Calculated properties

Formula & Symmetry & Case & Theory & Remark & Result \\
\hline
caesium dichlorobromide & No. 166 & - & DFT-LDA & - & hole conductivity effective mass (directional harmonic mean) 1.546 m_0; G$_{H}$ 10.28 GPa; E$_{VRH}$ 26.72 GPa; elastic stiffness coefficient c$_{11}$ 40.27 GPa; elastic stiffness coefficient c$_{12}$ 16.83 GPa \\
FeCuBaYO$_{5}$ & No. 99 & -1% [001] uniaxial strain & HSE06 hybrid DFT & not the ground state & maximum local spin moment 3.964 Bohr magnetons \\
Ni$_{4}$MoReTi$_{6}$ & No. 139 & - & DFT (PBEsol) & - & near-Fermi-level density of states (DOS, window half-width ≈ 0.4 eV) 1.032 states/eV per atom; frequency of the highest optical mode at Γ in the computed cell 306.8 cm-1 \\
Zn$_{3}$CdMg$_{2}$Te$_{6}$ & No. 156 & - & PBEsol+D3 & - & hole conductivity effective mass (directional harmonic mean) 0.291 m_0 \\